{"formula": "bare Ru(0001) slab", "case": "N atom (bonded to H and 2 C, and to Ru of the surface) of intact adsorbed HNEt2, coverage 0.99 per nm²", "xc": "PBEsol ΔSCF on r2SCAN+rVV10 geometries", "remark": "its lab check passed, but had no case like this", "N 1s core-level binding energy (CLBE, Fermi-level reference, aligned to one measured peak) [eV]": 399.65}
{"formula": "Al(111) with one top-layer Al atom replaced by Zr", "xc": "rev-vdW-DF2", "perpendicular height of zirconium measured from the outermost atoms of the clean surface [angstrom]": 0.02, "deviation of the zirconium atom from the regular lattice position [angstrom]": 0.02, "distance from the zirconium atom to its nearest aluminum neighbor [angstrom]": 2.86, "net Bader charge of Zr [e]": 0.73, "maximum displacement of the host atoms [angstrom]": 0.06}
{"formula": "AlSb (F-43m) at a substitutional Zn doping level of 5.4×10²⁰ cm⁻³ (Al-site dopant fraction x = 3.12%)", "case": "periodic array of neutral dopants, at the undoped r2SCAN+rVV10 lattice, no spin-orbit coupling", "xc": "r²SCAN", "remark": "not checked against measurements", "calculated host bandgap before doping [eV]": 1.469}
{"formula": "m-HfO2", "case": "S-Sn pair (S_O–Sn_Hf), in its lowest form at each charge", "xc": "HSE06", "remark": "its two charges lie on unlike sites or axes; not checked against measurements", "(0/2−) CTL above the VBM [eV]": 4.59, "pressure coefficient of the (0/-2) charge transition level with respect to the valence band edge [meV/GPa]": 30, "pressure coefficient of E_C − ε(0/-2) [meV/GPa]": -29}
{"formula": "α-cristobalite SiO2(101) with 4.9 single silanols per nm²", "case": "band of the C-C stretch of CH2 bonded to two C (mixed with the bend of CH bonded to two C and Ir; 2 modes per cell) at the reacting site after the step O-H* + Ir(MeCp)(chd) → O-Ir(chd)* + MeCpH (chd = 1,3-cyclohexadiene), 1.6 nm² cell", "xc": "r2SCAN+rVV10", "remark": "not checked against measurements; the product may have lower forms", "IR intensity per cell from the dynamic dipole normal to the surface [km/mol]": 12}
{"formula": "zinc-blende SiGe", "sg": "F-43m", "case": "P on Ge's site next to a vacancy of Ge, an ordered alloy, net spin 0 μB at charge +1 and 1 μB at charge 0, in a metastable form at charge 0", "xc": "HSE06", "remark": "the same atoms are lower as another defect", "ΔQ (+1/0) [amu^½ Å]": 4.09, "peak atomic displacement for the +1/0 charge-state pair [angstrom]": 0.30}
{"formula": "bare cubic TaN(100), distorted", "case": "N atom (bonded to 2 C and Hf, and to Ta of the surface; N-C 1.47 to 1.49 Å, N-Hf 2.28 Å, N-surface Ta 2.32 Å; one of 2 alike) of intact adsorbed Hf(NEtMe)4, coverage 0.65 per nm²", "xc": "r2SCAN ΔSCF on r2SCAN+rVV10 geometries", "remark": "not checked against measurements; the thin slab distorts; the surface is metastable, as it has a lower form; the slab is probably too thin, so it may be 0.4 eV off; the hole is probably overscreened in this small cell", "core-level N 1s binding-energy shift (relative to N bonded to 2 C and Hf in gaseous Hf(NEtMe)4, after adding the adsorbate-free surface's work function) [eV]": -0.27, "final-state (screening) part of the N 1s shift (relative to N bonded to 2 C and Hf in gaseous Hf(NEtMe)4, after adding the adsorbate-free surface's work function) [eV]": -1.85}
{"formula": "oxygen vacancy near the interface of silicon (001) with Al2O3", "case": "1.0 Å into the amorphous Al2O3 from interface 2, the lower (001) face of Si against Al2O3, at a site bonded to 2 Al + 1 Si", "xc": "HSE06", "remark": "one site in one model; this method missed its lab check", "isotropic Si-29 hyperfine coupling constant of the atom with the largest spin density, charge state +1 [MHz]": -262.3}
{"formula": "h-BN", "sg": "No. 194", "case": "C-vacancy pair (C_B–V_N), at the measured lattice, charge +1, spin 1/2, about C2v symmetry", "xc": "DD-PBE0 on HSE06 geometries", "total net spin on boron atoms [electrons]": 0.35, "total net spin on carbon atoms [electrons]": 0.58, "total net spin on nitrogen atoms [electrons]": 0.07}
{"formula": "clean Ir(111) slab", "case": "etch step CH3Cl(g) → CH3 (on 1 Ir) + Cl (on 3 Ir) (CH3Cl breaking its C-Cl bond), 1.02 nm² cell", "xc": "r2SCAN+rVV10", "interatomic Cl-C distance in the activated complex (bond cleaved by the reaction) [angstrom]": 2.38, "ν_imag of the transition state (lower bound) [cm^-1]": 550}
{"formula": "Ag diffusion along the coincidence interface between Cu (111) and the N-terminated (0001) face of WC-type TaN", "case": "matched at 4:3 surface cells, rotated by 30°, TaN strained by -0.6% and -0.6%", "xc": "r²SCAN", "remark": "this method missed its lab check; an idealized interface", "Q = E_f + E_m along [-101] (E_f = 0 if no defect must form) [eV]": 1.17, "Q = E_f + E_m along [1-21] (E_f = 0 if no defect must form) [eV]": 1.17, "change in diffusion activation energy from bulk to boundary (direction of lowest activation energy) [eV]": -0.63, "ΔQ + E_seg for the direction of lowest activation energy, with ΔQ = Q_gb − Q_bulk [eV]": -0.67}
{"formula": "diamond (C)", "case": "C-H pair (C_i–H_i), charge 0, Cs symmetry, local vibrational mode: the 2nd highest of 7, shared by the defect's C and H", "xc": "r²SCAN", "squared amplitude of the mode's normalized mass-weighted eigenvector on one C atom 1.31 Å from the defect's C": 0.44, "mode kinetic energy fraction on the defect C": 0.32, "mode kinetic energy fraction on the defect H": 0.21, "vibration angle of the defect's C atom from a ⟨100⟩ direction [deg]": 4}
{"formula": "bixbyite In2O3(111) with a bridging hydroxyl coverage of 3.4 OH/nm²", "case": "reaction O-H* + O-In(NMe2)2* → (O)2In(NMe2)* + HNMe2 (later ligand exchange; following O-H* + In(NMe2)3 → O-In(NMe2)2* + HNMe2; the grafted In is bonded to two O of the surface), 1.78 nm² cell", "xc": "ωB97M-V//r2SCAN+rVV10", "remark": "r2SCAN+rVV10 missed its lab check on barriers; other bonds change too; the path ends above the lowest product, and the step's own rise may be far lower", "energetic span δE, max(E_j − E_i) with state j after state i, desorption included [eV]": 2.26}
{"formula": "zinc-blende CdTe", "sg": "F-43m", "case": "F on Te's site next to a vacancy of Cd, charge -1, atom: Te with 3 Cd at 2.77 to 2.79 Å, 2.5 Å from the defect", "xc": "r2SCAN ΔSCF", "remark": "such values missed their lab check, which had only other elements", "Te 3d core-level binding energy shift from the defect-free crystal [eV]": -0.74, "Te 3d initial-state CLS vs. defect-free bulk [eV]": -0.75, "final-state contribution to the Te 3d core-level shift relative to the perfect crystal [eV]": 0.01}
{"formula": "bare TiN(100) modified by 3:1 F-for-N replacement (1.4/nm²)", "case": "recoil ejection of TiF2 from the surface, kick along the outward normal to the group TiF2 as a whole with ligands that it shared with its neighbours, which has 4 Ti-N and 4 F-Ti bonds to the surface and whose Ti lies 1.79 Å below the highest atom, 0.71 nm² cell at 0 K, one trajectory after a recoil of 9.158 eV", "xc": "r2SCAN molecular dynamics", "normal component of the TiF2 kinetic energy after 137.66 fs [eV]": 1.06, "normal component of the TiF2 kinetic energy after 171.34 fs [eV]": 0.89, "normal component of the TiF2 kinetic energy after 207.83 fs [eV]": 0.77}
{"formula": "amorphous oxide with a metal composition of In:Ga:Zn = 5:1:3", "case": "O atom (bonded to 2 In and 1 Zn; 2.82 Å from the defect) at an O vacancy (charge +2; the missing O was bonded to 2 In and 2 Zn; nearest metals Zn at 2.4 Å, In at 2.6 Å, Zn at 2.6 Å, In at 2.7 Å and In at 3.3 Å)", "xc": "r²SCAN", "remark": "not checked against measurements; a learned potential made the glass; includes a lasting rearrangement of the glass; without the cell's charged background, about 0.2 eV higher per unit of positive charge; with the core hole its sign may differ", "ΔE_B(O 1s, initial state) with respect to the pristine-film O average [eV]": -0.35, "initial-state O 1s core-level shift (CLS) from the same atom's binding energy in the pristine structure [eV]": 0.03}
{"formula": "adsorbate-free Mo(110) surface", "case": "ordered monolayer of the carboxylic acid C12H25NO2 (R-COOH → RCOO* + ½ H2, R = 11-aminoundecyl), 4.77 molecules per nm², 1 per cell", "xc": "rev-vdW-DF2", "remark": "not checked against measurements; a carboxylate has bent over, and binds through its carbon too", "SAM formation energy per molecule vs the unfunctionalized surface and gas-phase precursor (negative if exothermic) [eV]": -3.27, "monolayer formation energy per unit area from the uncoated surface and the gas (negative if favourable) [eV/nm²]": -15.6}
{"formula": "amorphous In-Ga-Zn oxide (In:Ga:Zn = 2:1:3)", "case": "O atom (bonded to 1 In and 3 Zn; 3.05 Å from the defect) at an O vacancy (charge 0; the missing O was bonded to 3 In and 1 Zn; nearest metals In at 2.2 Å, In at 2.3 Å, Zn at 2.4 Å, Zn at 3.2 Å and Zn at 3.2 Å)", "xc": "r²SCAN", "remark": "such values missed their lab check; a learned potential made the glass; it may ionize in a larger cell; includes a lasting rearrangement of the glass; the sign means little, as η is near 1", "C_Q (e²qQ/h) of ¹⁷O [MHz]": -1.29, "electric-field-gradient (EFG) asymmetry η": 1}
{"formula": "WO3 (amorphous)", "case": "reaction W-O + NH3 → W-NH2 + H-O of one molecule with one W-O bond, at one 1.94 Å bond picked for a low transition state, with the attacked W bonded to 5 O, and the leaving O to 2 W at an angle of 105° to the bond", "xc": "transition-state theory on r2SCAN+rVV10", "remark": "not checked against measurements; a learned potential made the glass; other bonds change too; its cells are open ones, with large voids; may be several orders of magnitude too high; the search is unsure in glasses with a metal; no tunnelling or back reaction", "log₁₀ k (k in s⁻¹, from the reactant complex, 25 °C)": -4.4}
{"formula": "GaAs", "sg": "No. 216", "case": "F interstitial at the As core of the perfect 60° dislocation, Burgers vector 1/2⟨110⟩, line along ⟨110⟩, glide plane (111), core structure: glide set, with a 5/7 ring and a single period, one defect per 16.0 Å of line", "xc": "r²SCAN", "F nearest-neighbour distance at the dislocation core (q = +1) [angstrom]": 1.93, "Löwdin charge on F at the dislocation core in charge state +1 [e]": -0.50, "core-centre distance of the minimum-energy site, charge +1 [angstrom]": 1.3, "excess Voronoi volume of its most stable site in the clean dislocation core, for charge state +1 [%]": 4.4}
{"formula": "monoclinic CoGe", "sg": "No. 12", "case": "(010) top surface, current along [001], single crystal with fully diffuse surfaces", "xc": "r2SCAN + a Boltzmann size-effect model", "remark": "not checked against measurements; its bulk resistivity comes from a calculation that missed its lab check", "thin-film resistivity at 295 K and 5 nm thickness [μΩ·cm]": 60.8, "thin-film resistivity at 295 K and 10 nm thickness [μΩ·cm]": 50.2, "thin-film resistivity at 295 K and 20 nm thickness [μΩ·cm]": 43.7}
{"formula": "ordered Hf0.5Zr0.5O2", "sg": "No. 7", "case": "Co replacing Hf, polar orthorhombic phase, Hf and Zr in alternate (001) planes, charge 0, spin 5/2, about C1 symmetry, nucleus: O with 1 Co at 1.96 Å and 2 Zr at 2.05 to 2.17 Å, 1.96 Å from the atom with the most spin", "xc": "PBEsol on HSE06 geometries", "remark": "a lower, rearranged state exists", "a_iso(¹⁷O) [MHz]": -12.7, "anisotropic ¹⁷O hyperfine coupling constant b (A∥ = a + 2b) [MHz]": -3.85, "¹⁷O C_Q [MHz]": -2.79, "spin density integrated over the atom's Voronoi cell [electrons]": 0.260}
{"formula": "HfC", "sg": "No. 225", "case": "in tension along [110], other stresses relaxed", "xc": "r²SCAN", "deformation energy ΔE at 1% strain in tension [meV atom⁻¹]": 1.8, "deformation energy ΔE at 2.5% strain in tension [meV atom⁻¹]": 10.8, "deformation energy ΔE at 5% strain in tension [meV atom⁻¹]": 41.5, "deformation energy ΔE at 7.5% strain in tension [meV atom⁻¹]": 89.5, "deformation energy ΔE at 10% strain in tension [meV atom⁻¹]": 152.1, "deformation energy ΔE at 12.5% strain in tension [meV atom⁻¹]": 227.1}
{"formula": "NbAl3", "sg": "I4/mmm", "case": "Cd on Nb's site, rich limits set by the pure elements or spontaneous vacancies, ignoring other compounds", "xc": "PBEsol on r2SCAN geometries", "remark": "not checked against measurements", "heat of solution of bulk cadmium at the Nb-rich limit [eV]": 3.29, "heat of solution of bulk cadmium at the Al-rich limit [eV]": 1.59}